Computed values

Q: What does PBEsol give for W<sub>Ti</sub> (site 2 of 3) in PdTi<sub>5</sub> [#65] (1-in-20 replacement)?
A: The near-Fermi-level density of states (DOS, window half-width ≈ 0.4 eV) is 1.407 states/eV per atom.

Q: What does HSE06 give for CaAl2Si2-type Mg<sub>2</sub>BaAs<sub>2</sub>?
A: The calculated band gap is 1.68 eV.